{"compound": "Pnma Sb2S3(100) on Pnma SnS(100)", "method": "r²SCAN+rVV10 with HSE06 band edges", "Ev(film) - Ev(substrate) [eV]": -1.02, "Ec(film) - Ec(substrate) [eV]": -0.465}
{"compound": "P4/nmm ThOSe(001) on Fm-3m CaSe(100)", "method": "r²SCAN+rVV10", "work of separation W_sep [J/m²]": 0.905, "shortest interfacial contact distance [Å]": 2.80, "interface dipole [eV]": 1.34}
{"compound": "cubic NiAl(110) on top of rhombohedral Ga7Te10(01-12)", "method": "r²SCAN+rVV10", "shortest interfacial contact distance [Å]": 2.27, "interface dipole [eV]": 0.115}
{"compound": "cubic SrTiO3(110) on top of tetragonal CuBSe2(101), fit 2", "method": "r²SCAN+rVV10", "work of separation W_sep [J/m²]": 1.01, "shortest interfacial contact distance [Å]": 1.33, "interface dipole [eV]": -1.35}
{"compound": "P43212 Y2Ge2O7(100) on P63/mmc MoTe2(0001)", "method": "r²SCAN+rVV10 with HSE06 band edges", "Ev(film) - Ev(substrate) [eV]": -3.81, "Ec(film) - Ec(substrate) [eV]": 0.816}
{"compound": "Ti3GeO8", "space_group": "P2/m, no. 10", "system": "partner: Ag(001)", "method": "r²SCAN", "W_adh with Ag(001) (DFT, r²SCAN) [J/m²]": 0.41, "Wad/W_coh with Ag(001) (r2SCAN)": 0.21, "specific interfacial energy in contact with silver (001) using the r2SCAN functional [J/m²]": 1.29}
{"compound": "tetragonal MgF2(101)/α-Mg3Sb2(10-11) interface", "method": "r²SCAN+rVV10 with HSE06 band edges", "Ev(film) - Ev(substrate) [eV]": -7.41, "Ec(film) - Ec(substrate) [eV]": 1.71}
{"compound": "tetragonal Bi2OS2(001)/rhombohedral CaGa2As2(10-14) interface", "method": "r²SCAN+rVV10 with HSE06 band edges", "Ev(film) - Ev(substrate) [eV]": -1.64, "Ec(film) - Ec(substrate) [eV]": -1.10}